Simulation summary

amorphous InGaZnO4 with a low mass density of 5.53 g cm⁻³, O atom (bonded to 3 Ga at 1.89 to 1.92 Å), defect-free, quenched sample 4 by LAK on r2SCAN geometries (remark: such values missed their lab check; a learned potential made the glass) → C_Q(¹⁷O) 5.18 MHz